{"formula": "fluorinated rutile SnO2(110) (9.3 F/nm²)", "case": "ligand transfer F* + TiCl4 → Cl* + TiFCl3, which hands Cl to a top Sn atom (originally bonded to 5 O and 1 F), 1.29 nm² cell", "xc": "rev-vdW-DF2//r2SCAN+rVV10", "remark": "not checked against measurements; its electronic state is in doubt; sensitive to the slab's thickness", "E(most strongly bound state found) − E(separated reactants) [eV]": -0.93, "ΔE (most strongly bound state found → separated products) [eV]": 0.47}
{"formula": "CaF2(111)", "case": "ligand transfer F* + TiCl4 → Cl* + TiFCl3, which hands Cl to a top Ca atom (originally bonded to 7 F), 1.52 nm² cell", "xc": "r2SCAN+rVV10", "remark": "not checked against measurements", "E(most strongly bound state found) − E(separated reactants) [eV]": -1.68, "ΔE (most strongly bound state found → separated products) [eV]": 1.27}
{"formula": "α-AlF3(01-12) at its fivefold site", "case": "ligand transfer F* + GeCl4 → Cl* + GeFCl3, which hands Cl to a top Al atom (originally bonded to 5 F), 1.92 nm² cell", "xc": "HSE06-D3(BJ)//r2SCAN+rVV10", "remark": "not checked against measurements", "E(most strongly bound state found) − E(separated reactants) [eV]": -0.95}
{"formula": "a-Al2O3 surface, F surface density 7.2 nm⁻²", "case": "ligand transfer F* + SiCl(CH3)3 → Cl* + SiF(CH3)3, which hands Cl to a top Al atom (originally bonded to 2 O and 2 F), 1.11 nm² cell", "xc": "r2SCAN+rVV10", "remark": "not checked against measurements; one patch of a glass that a learned potential made; the surface is metastable, as it has a lower form", "E(most strongly bound state found) − E(separated reactants) [eV]": -1.38, "ΔE (most strongly bound state found → separated products) [eV]": 1.22}
{"formula": "GaF3(01-12), fivefold site", "case": "ligand transfer F* + SOCl2 → Cl* + SOFCl, which hands Cl to a top Ga atom (originally bonded to 5 F), 2.01 nm² cell", "xc": "RPBE//r2SCAN+rVV10", "remark": "not checked against measurements", "E(most strongly bound state found) − E(separated reactants) [eV]": -0.25}
{"formula": "a-HfO2 surface, F surface density 6.7 nm⁻²", "case": "ligand transfer F* + SiCl(CH3)3 → Cl* + SiF(CH3)3, which hands Cl to a top Hf atom (originally bonded to 5 F and 1 O), 1.19 nm² cell", "xc": "rev-vdW-DF2//r2SCAN+rVV10", "remark": "not checked against measurements; one patch of a glass that a learned potential made; the surface is metastable, as it has a lower form", "E(most strongly bound state found) − E(separated reactants) [eV]": -1.03, "ΔE (most strongly bound state found → separated products) [eV]": 0.93}
{"formula": "(100) LiF", "case": "ligand transfer F* + BBr3 → Br* + BFBr2, which hands Br to a top Li atom (originally bonded to 5 F), 1.18 nm² cell", "xc": "HSE06-D3(BJ)//r2SCAN+rVV10", "remark": "not checked against measurements", "E(most strongly bound state found) − E(separated reactants) [eV]": -1.63, "ΔE (most strongly bound state found → separated products) [eV]": 1.09}
{"formula": "fluorinated wurtzite ZnO(10-10), with 11.9 F per nm²", "case": "ligand transfer F* + Zn(C2H5)2 → C2H5* + ZnF(C2H5), which hands C2H5 to a top Zn atom (originally bonded to 4 F and 1 O), 1.34 nm² cell", "xc": "rev-vdW-DF2//r2SCAN+rVV10", "remark": "not checked against measurements; the surface is metastable, as it has a lower form", "E(most strongly bound state found) − E(separated reactants) [eV]": -1.06}
{"formula": "LaF3(0001)", "case": "ligand transfer F* + AlCl(CH3)2 → Cl* + AlF(CH3)2, which hands Cl to a top La atom (originally bonded to 9 F; already with 1 Cl in place of as many F), 1.33 nm² cell", "xc": "ωB97M-V//r2SCAN+rVV10", "remark": "not checked against measurements", "E(most strongly bound state found) − E(separated reactants) [eV]": -2.33}
{"formula": "surface-fluorinated β-Ga2O3(010), 11.6 F nm⁻²", "case": "ligand transfer F* + SiCl2(CH3)2 → Cl* + SiFCl(CH3)2, which hands Cl to a top Ga atom (originally bonded to 3 F and 2 O), 1.37 nm² cell", "xc": "rev-vdW-DF2//r2SCAN+rVV10", "remark": "not checked against measurements; the surface is metastable, as it has a lower form", "E(most strongly bound state found) − E(separated reactants) [eV]": -1.63}